Simulation summary

Y6MoO12 in R-3, interstitial Mo by r²SCAN with HSE06 band edges (remark: further charges may be stable) → unpaired-spin count for q = +2 2
NH4VO(PO4)·H2O in P2_1 by r²SCAN+U+rVV10 → O rms displacement from equilibrium along a, ⟨u_a²⟩^(1/2), at 298 K 0.116 Å, b-axis RMS displacement of O at 298 K 0.110 Å, root-mean-square displacement of oxygen along the c axis at 298 K 0.140 Å
Ti2CoPt2CuAl2 in P-4m2 by r2SCAN → Co-site V_zz -0.13 ×10²¹ V/m², EFG asymmetry parameter η at the Co site 0.38
alpha-NbO2, Nb monovacancy, Wyckoff position 16f (0.13, 0.38, 0.22), at the chemical potential limit most favorable to the defect by r²SCAN with HSE06 band edges (remark: further charges may be stable; The perfect crystal gains by a distortion that a defect or a carrier set off in another calculation, so it is probably unstable at 0 K, and these numbers are for the undistorted form) → E_f(q = +3, E_F = E_VBM) -1.53 eV, E_f(q = +1, E_F = E_VBM) 0.54 eV
Mg2CrWO6 in P1 by r²SCAN+U → one-dimensional r.m.s. amplitude of vibration of magnesium atoms at 0 K 0.049 Å, one-dimensional r.m.s. amplitude of vibration of chromium atoms at 0 K 0.035 Å, one-dimensional r.m.s. amplitude of vibration of tungsten atoms at 0 K 0.026 Å, one-dimensional r.m.s. amplitude of vibration of oxygen atoms at 0 K 0.052 Å
CaPtBi2 in P4/nmm by r²SCAN+rVV10 → Pt-site V_zz 4.02 ×10²¹ V/m², EFG asymmetry parameter η at the Pt site 0.00
Au2O(SeO3)2 in Pba2 by r²SCAN+rVV10 → Au-site V_zz -4.82 ×10²¹ V/m², EFG asymmetry parameter η at the Au site 0.68, magnitude of the Au quadrupole coupling constant 63.8 MHz, highest pure quadrupole resonance frequency of gold 34.3 MHz
MgRh14Ir in P4/mmm, 193Ir Mössbauer spectrum by r2SCAN → QS(Ir) 0.32 mm/s, Ir-site V_zz 2.04 ×10²¹ V/m², EFG asymmetry parameter η at the Ir site 0.00
CaAuZn in Pnma, 197Au Mössbauer spectrum by r2SCAN → QS(Au) 1.69 mm/s, Au-site V_zz 15.8 ×10²¹ V/m², EFG asymmetry parameter η at the Au site 0.21
CaLa2MgFe in P4/mmm by r²SCAN+SOC → Fe orbital magnetic moment (spin quantization axis along c) 0.030 μB, iron orbital moment m_orb for S ∥ a 0.045 μB
CaCoZn in Cm by r²SCAN+SOC → magnetic anisotropy constant K 0.047 MJ/m³, magnetic anisotropy energy (MAE) 0.017 meV per magnetic atom
PbOs(PO4)2 in C2/m by r2SCAN → Os-site V_zz -35.0 ×10²¹ V/m², EFG asymmetry parameter η at the Os site 0.63, magnitude of the Os quadrupole coupling constant 728 MHz, highest pure quadrupole resonance frequency of osmium 387 MHz
La2RhIr in P2_1/m by r2SCAN → Ir-site V_zz 18.8 ×10²¹ V/m², EFG asymmetry parameter η at the Ir site 0.58, magnitude of the Ir quadrupole coupling constant 371 MHz, highest pure quadrupole resonance frequency of iridium 196 MHz
Sr5Ti2N6 in C2/c, Ti self-interstitial by r²SCAN with HSE06 band edges (remark: further charges may be stable) → E_CBM - E(2+/+) 0.35 eV
2D heterostructure BiTeBr/BiTeI by r²SCAN+rVV10 with HSE06 band edges → CBO (top layer − the bottom layer) -0.360 eV
Ag2VO2(AsO4) in P-1, antisite vanadium on the As sublattice, at the chemical potential limit most favorable to the defect by r²SCAN with HSE06 band edges (remark: further charges may be stable) → energy of defect formation with the Fermi level at the gap centre 0.23 eV
BaIn2Se2S2 in Cccm, electrons by r²SCAN+SOC → (PF/τ)_max (900 K) 39 ×10¹⁰ W/(m K² s)
Ti5FeRh4 in P4/mmm by r²SCAN+SOC → magnetic anisotropy constant K 0.042 MJ/m³, magnetic anisotropy energy (MAE) 0.038 meV per magnetic atom
TiV6Mo2 in C2/m by r2SCAN → C44 32.0 GPa
skippenite (Bi2TeSe2), electrons by r²SCAN+SOC (remark: The undoped crystal's own electrons and holes change the coefficient by 10 μV/K or more up to 10¹⁸ per cm³ at 300 K, up to 10¹⁹ at 600 K and up to 10²⁰ at 900 K, and the second set's often at heavier doping and lower temperature too. Those values hang on the gap, and on giving electrons and holes the same relaxation time. r2SCAN usually makes a gap too narrow. HSE06 gives these bands a gap of 0.19 eV) → thermopower at 900 K for a doping level of 1e+18 cm⁻³ -24 μV/K, thermopower at 900 K for a doping level of 1e+19 cm⁻³ -53 μV/K
Pd3Pt2 in I4/mmm by r²SCAN+SOC → Pt orbital magnetic moment (spin quantization axis along c) 0.087 μB, platinum orbital moment m_orb for S ∥ a 0.135 μB
tau-MnAl in P4/mmm by r²SCAN+SOC → Mn orbital magnetic moment (spin quantization axis along c) 0.016 μB, manganese orbital moment m_orb for S ∥ a 0.012 μB
tetragonal scheelite BiVO4, vanadium monovacancy by r²SCAN with HSE06 band edges → E(3+/2+) - E_VBM 0.10 eV, E_CBM - E(3+/2+) 3.19 eV, E(2+/-) - E_VBM 1.32 eV, E_CBM - E(2+/-) 1.97 eV
Co3Pt in I4/mmm by r²SCAN+SOC → magnetic anisotropy constant K 1.42 MJ/m³, magnetic anisotropy energy (MAE) 0.14 meV per magnetic atom, magnetocrystalline anisotropy field μ₀H_A 2.4 T, dimensionless magnetic hardness (κ) 0.89, BH_max limit 452 kJ/m³; vs measured: Co3Pt (hexagonal, P63/mmc): magnetic anisotropy constant = 2 MJ/m³
Yb2CuOsO6 in C2/m by r²SCAN+U → average partial charge on ytterbium by Bader partitioning 1.97 e, average partial charge on copper by Bader partitioning 1.13 e, average partial charge on osmium by Bader partitioning 2.28 e, average partial charge on oxygen by Bader partitioning -1.23 e
RbCd2F6 in P-31m by HSE06 → largest unsigned sphere-projected magnetic moment among fluorine sites 0.21 μB, largest unsigned sphere-projected magnetic moment among cadmium sites 0.10 μB
K2Er2NpSe6 in C2/m by r²SCAN+rVV10 → Np spin moment magnitude (with SOC, without 4f moments) 2.87 μB
Y3Ir2PdIn2Sn in Amm2, 193Ir Mössbauer spectrum by r2SCAN → QS(Ir) 5.64 mm/s, Ir-site V_zz 36.3 ×10²¹ V/m², EFG asymmetry parameter η at the Ir site 0.22
LaFeC2 in Cc by r²SCAN+SOC → Fe orbital moment for magnetization along [1 0 −0.18] 0.038 μB
SrPtAl in Pnma by r2SCAN → Pt-site V_zz 18.1 ×10²¹ V/m², EFG asymmetry parameter η at the Pt site 0.41
ThCr2Si2-type RbCo2Se2 in I4/mmm by HSE06 → calculated bandgap energy 1.30 eV
CoNi14Pt in Amm2 by r2SCAN → Co-site V_zz 0.65 ×10²¹ V/m², EFG asymmetry parameter η at the Co site 0.42, magnitude of the Co quadrupole coupling constant 6.58 MHz, highest pure quadrupole resonance frequency of cobalt 1.38 MHz, Pt-site V_zz -1.28 ×10²¹ V/m², EFG asymmetry parameter η at the Pt site 0.53